Simulation summary

Formula  Case  Functional  Remark  Result
amorphous In-Ga-Zn oxide (In:Ga:Zn = 1:3:6)  In atom (bonded to 6 O; 2.80 Å from the defect) at interstitial H (charge +1; as a hydroxyl; nearest metals Zn at 2.4 Å, Zn at 2.4 Å, Zn at 2.5 Å, In at 2.8 Å and Ga at 2.8 Å)  LAK on r2SCAN geometries  such values missed their lab check, which had only other elements; a learned potential made the glass; includes a lasting rearrangement of the glass  quadrupole coupling C_Q of ¹¹⁵In -78 MHz
amorphous In-Ga-Zn oxide (In:Ga:Zn = 5:1:6)  In atom (bonded to 5 O at 2.09 to 2.26 Å), defect-free, quenched sample 7  r2SCAN with semicore states  such values missed their lab check, which had only other elements; a learned potential made the glass; the sign means little, as η is near 1  quadrupole coupling C_Q of ¹¹⁵In 273 MHz
amorphous InGaZnO4  In atom (bonded to 5 O; 3.44 Å from the defect) at interstitial H (charge +1; as a hydroxyl; nearest metals Zn at 2.6 Å, In at 2.6 Å, Ga at 2.6 Å, In at 2.7 Å and Zn at 2.8 Å)  r2SCAN  such values missed their lab check, which had only other elements; a learned potential made the glass; includes a lasting rearrangement of the glass  quadrupole coupling C_Q of ¹¹⁵In -174 MHz; field-gradient asymmetry η 0.73
a-InZnO (In:Zn = 1:2)  In atom (bonded to 6 O; 2.94 Å from the defect) at interstitial H (charge -1; as H on metal; nearest metals Zn at 1.6 Å, Zn at 1.8 Å, Zn at 2.5 Å, In at 2.9 Å and Zn at 3.3 Å)  LAK on r2SCAN geometries  such values missed their lab check, which had only other elements; a learned potential made the glass; usually not the lowest form at this charge  quadrupole coupling C_Q of ¹¹⁵In 224 MHz
amorphous In-Zn oxide (In:Zn = 2:1)  In atom (bonded to 5 O; 2.45 Å from the defect) at an O vacancy (charge 0; the missing O was bonded to 3 In and 1 Zn; nearest metals Zn at 1.8 Å, In at 1.8 Å, In at 2.5 Å, In at 2.7 Å and Zn at 3.8 Å)  LAK on r2SCAN geometries  such values missed their lab check, which had only other elements; a learned potential made the glass; the sign means little, as η is near 1  quadrupole coupling C_Q of ¹¹⁵In -277 MHz
a-InGaO (In:Ga = 2:1)  In atom (neighbours O at 2.24, 2.24, 2.26, 2.28, 2.31 and 2.36 Å; H at 1.91 Å; nearest metal Ga at 3.33 Å; 1.91 Å from the defect) at an O vacancy holding one H (charge +1; as H on metal; the missing O was bonded to 4 In; nearest metals In at 2.0 Å, In at 2.3 Å, In at 2.4 Å, In at 2.5 Å and In at 3.3 Å)  LAK on r2SCAN geometries  such values missed their lab check, which had only other elements; a learned potential made the glass; includes a lasting rearrangement of the glass; the sign means little, as η is near 1  quadrupole coupling C_Q of ¹¹⁵In -125 MHz; field-gradient asymmetry η 0.88
a-InGaO (In:Ga = 1:1)  In atom (bonded to 5 O; 3.74 Å from the defect) at interstitial H (charge +1; as a hydroxyl; nearest metals Ga at 2.3 Å, Ga at 2.5 Å, In at 2.7 Å, In at 2.8 Å and Ga at 3.3 Å)  HSE06 on r2SCAN geometries  such values missed their lab check, which had only other elements; a learned potential made the glass; includes a lasting rearrangement of the glass; the sign means little, as η is near 1  quadrupole coupling C_Q of ¹¹⁵In 136 MHz
amorphous In-Ga-Zn-O (In:Ga:Zn = 3:2:1)  In atom (bonded to 4 O; to 5 O without the defect; 2.23 Å from the defect) at an O vacancy (charge 0; the missing O was bonded to 1 In, 1 Ga and 1 Zn; nearest metals Zn at 1.6 Å, Ga at 1.6 Å, In at 2.2 Å, Ga at 3.2 Å and Ga at 3.7 Å)  HSE06 on r2SCAN geometries  such values missed their lab check, which had only other elements; a learned potential made the glass  quadrupole coupling C_Q of ¹¹⁵In -207 MHz
amorphous In-Ga-Zn-O (In:Ga:Zn = 1:1:4)  In atom (bonded to 4 O; 3.53 Å from the defect) at an O vacancy holding one H (charge +1; as H on metal; the missing O was bonded to 1 In, 1 Ga and 2 Zn; nearest metals Ga at 1.8 Å, Zn at 2.0 Å, In at 2.5 Å, Zn at 2.6 Å and Ga at 3.2 Å)  LAK on r2SCAN geometries  such values missed their lab check, which had only other elements; a learned potential made the glass; the sign means little, as η is near 1  quadrupole coupling C_Q of ¹¹⁵In -192 MHz
amorphous In-Ga-Zn-O (In:Ga:Zn = 3:1:1)  In atom (bonded to 5 O; 3.93 Å from the defect) at an O vacancy (charge 0; the missing O was bonded to 1 In and 2 Ga; nearest metals In at 1.4 Å, Ga at 1.8 Å, Ga at 2.3 Å, In at 3.5 Å and In at 3.5 Å)  HSE06 on r2SCAN geometries  such values missed their lab check, which had only other elements; a learned potential made the glass; it may ionize in a larger cell  quadrupole coupling C_Q of ¹¹⁵In 71 MHz
a-InZnO (In:Zn = 5:1)  In atom (neighbours O at 2.06, 2.10, 2.12, 2.14 and 2.32 Å; nearest metal In at 3.16 Å; 2.47 Å from the defect) at an O vacancy (charge +2; the missing O was bonded to 3 In; nearest metals In at 2.3 Å, In at 2.5 Å, In at 2.8 Å, In at 3.2 Å and In at 3.2 Å)  r2SCAN  such values missed their lab check, which had only other elements; a learned potential made the glass  quadrupole coupling C_Q of ¹¹⁵In 165 MHz; field-gradient asymmetry η 0.71
a-InZnO (In:Zn = 1:3)  In atom (bonded to 6 O; 3.90 Å from the defect) at interstitial H (charge -1; as H on metal; nearest metals Zn at 1.7 Å, In at 1.9 Å, Zn at 2.2 Å, In at 2.5 Å and Zn at 2.9 Å)  HSE06 on r2SCAN geometries  such values missed their lab check, which had only other elements; a learned potential made the glass; usually not the lowest form at this charge  quadrupole coupling C_Q of ¹¹⁵In -224 MHz
amorphous In-Ga oxide (In:Ga = 3:1)  In atom (bonded to 4 O and 1 H; to 5 O without the defect; 1.97 Å from the defect) at an O vacancy holding one H (charge +1; as H on metal; the missing O was bonded to 3 In and 1 Ga; nearest metals In at 2.1 Å, In at 2.1 Å, Ga at 2.4 Å, In at 2.6 Å and In at 3.6 Å)  r2SCAN  such values missed their lab check, which had only other elements; a learned potential made the glass  quadrupole coupling C_Q of ¹¹⁵In -201 MHz; field-gradient asymmetry η 0.77
a-InZnO (In:Zn = 1:5)  In atom (bonded to 5 O; 2.90 Å from the defect) at an O vacancy (charge +2; the missing O was bonded to 2 In and 2 Zn; nearest metals Zn at 2.0 Å, In at 2.4 Å, Zn at 2.6 Å, In at 2.9 Å and Zn at 3.3 Å)  LAK on r2SCAN geometries  such values missed their lab check, which had only other elements; a learned potential made the glass  quadrupole coupling C_Q of ¹¹⁵In 206 MHz
a-InZnO (In:Zn = 1:1)  In atom (with a share of the trapped electrons; neighbours O at 2.12, 2.19 and 2.29 Å; nearest metal Zn at 2.90 Å; 3.8 Å from the defect) at interstitial H (charge -1; as a hydroxyl; nearest metals Zn at 2.3 Å, Zn at 2.5 Å, In at 2.8 Å, Zn at 3.3 Å and In at 3.3 Å)  LAK on r2SCAN geometries  such values missed their lab check, which had only other elements; a learned potential made the glass; it may ionize in a larger cell; metals trap two of the electrons, and in HSE06 such forms are almost never as stable as charge +1  quadrupole coupling C_Q of ¹¹⁵In 240 MHz; field-gradient asymmetry η 0.77
amorphous In-Ga-Zn oxide (In:Ga:Zn = 10:1:1)  In atom (bonded to 5 O; 3.15 Å from the defect) at an O vacancy holding two H (charge 0; as two H on metals; the missing O was bonded to 2 In and 1 Ga; nearest metals In at 1.8 Å, In at 2.1 Å, Ga at 2.9 Å, In at 3.2 Å and In at 3.5 Å)  LAK on r2SCAN geometries  such values missed their lab check, which had only other elements; a learned potential made the glass  quadrupole coupling C_Q of ¹¹⁵In -247 MHz